formula  symmetry  method  remark  average electron effective mass [m_0]
W2MoS3Se3  Cm  PBE  doubtful  0.56
theophrastite (H2NiO2)  -  r²SCAN+rVV10  -  1.56